Compound	Symmetry	Case	Theory	Remark	Result
amorphous InGaZnO4	-	Zn atom (bonded to 4 O; 3.27 Å from the defect) at an O vacancy (charge 0; the missing O was bonded to 1 Ga and 2 Zn; nearest metals Zn at 1.6 Å, Ga at 1.7 Å, Zn at 1.8 Å, Zn at 2.7 Å and Zn at 3.3 Å)	LAK on r2SCAN geometries	such values missed their lab check; a learned potential made the glass	quadrupole coupling C_Q of ⁶⁷Zn -13.7 MHz
anatase TiO2	I41/amd	Cu on Ti's site	DFT (r2SCAN)	the spin is unsure; this charge state isn't settled	local moment on the Cu atom (charge -1, in its PAW sphere) 0.98 μB; local moment on the Cu atom (charge -2, in its PAW sphere) 0.67 μB
a-ZrO2/a-Al2O3 stack	-	Zr atom (bonded to 6 O at 2.00 to 2.30 Å; 2.5 Å from the defect's centre; 5.0 Å into the amorphous ZrO2 from the interface) at an O vacancy (charge +2; 3.1 Å into the amorphous ZrO2 from the interface) in a stack	r2SCAN ΔSCF on HSE06 geometries	atoms' shifts narrowly missed their lab check; one small model of the interface; includes a wider rearrangement of the stack	core-level Zr 3d binding-energy shift (relative to the mean line inside the amorphous ZrO2 without the defect) 0.25 eV
surface reaction SiHOC(CH3)(CHC(CH3)(O))_ads → acac_ads + SiH_ads on Ru(10-11)	-	acac: acetylacetonate	RPBE//rev-vdW-DF2	not checked against measurements	reaction energy (each species adsorbed separately) -0.85 eV
polar Pca2₁ phase of HfO2 with 3.12 cat.% Gd and 3.12 cat.% Nb	-	zero stress, single Hf30GdNbO64 SQS, lowest-energy unconstrained switching path found, 32 f.u. reversed	HSE06 on r2SCAN+rVV10 geometries	not checked against measurements	switching barrier 67.5 meV per formula unit
surface reaction of acac ligands with adsorbed HCOOH to adsorbed Hacac and HCOO on Rh(111)	-	Hacac: acetylacetone (enol), acac: acetylacetonate	optB88-vdW//rev-vdW-DF2	the same calculation in rev-vdW-DF2 missed its lab check	activation barrier from the separately adsorbed reactants 0.03 eV
dimerized Ge(100)-(2×1), θ(H) = 1 ML, one H on every dimer atom	-	reaction Ge-H* + InMe3 → Ge-InMe2* + CH4 (ligand exchange on a hydrogen-ended surface), 1.28 nm² slab cell	transition-state theory on rev-vdW-DF2//r2SCAN+rVV10	not checked against measurements	log10 of the rate of crossing the barrier in s⁻¹ (from the gas at 1 Torr, per free site, 100 °C) -4.7; log10 of the rate of crossing the barrier in s⁻¹ (from the gas at 1 Torr, per free site, 200 °C) -3.7; log10 of the rate of crossing the barrier in s⁻¹ (from the gas at 1 Torr, per free site, 300 °C) -3.0; log10 of the rate of crossing the barrier in s⁻¹ (from the gas at 1 Torr, per free site, 400 °C) -2.5; log10 of the rate constant of crossing the barrier in s⁻¹ (from the adsorbed state, 100 °C) 2.3; log10 of the rate constant of crossing the barrier in s⁻¹ (from the adsorbed state, 200 °C) 4.4
gas-phase reaction WF6 + Si(OH)(CH3)(OSiH3)2 → W(OSi(CH3)(OSiH3)2)F5 + HF	-	second reactant: a molecular model of a silanol beside a methyl; surface modeled: a low-k organosilicate	transition-state theory with Eckart tunneling on PBE0-D3(BJ)//ωB97X-D3(BJ)	not checked against measurements	log10 of the rate constant in cm³ molecule⁻¹ s⁻¹ (100 °C, high-pressure limit) -23.3; log10 of the rate constant in cm³ molecule⁻¹ s⁻¹ (200 °C, high-pressure limit) -21.8; log10 of the rate constant in cm³ molecule⁻¹ s⁻¹ (300 °C, high-pressure limit) -20.8; log10 of the rate constant in cm³ molecule⁻¹ s⁻¹ (400 °C, high-pressure limit) -20.1